Ti2HfN3 (P-3m1), (10-12) face, slab: large by r2SCAN meta-GGA => adsorption energy of H by r2SCAN -0.54 eV
CuBiS (Pnma) by r2SCAN meta-GGA => net magnetic moment 0.00 μB per atom
B2AsP (P3m1), interstitial H by r²SCAN, against HSE06's band edges => defect's donor level, below the conduction-band bottom 1.18 eV, defect's acceptor level, above the valence-band top 0.43 eV, defect's deepest level, from the nearer band edge 0.43 eV, formation energy of interstitial H⁺ at the valence-band top 2.88 eV
Nb4Ta14NaS4 (P4/mmm) by r2SCAN meta-GGA => volume 18.6 Å³ per atom